* Cu (No. 225), interstitial H paired with Al substituting for Cu, 108-site supercell, pair separation 3.14 Å, 3 common host neighbors, H coordinated by 6 Cu: DFT (r2SCAN) shortest H-Cu distance 1.82 Å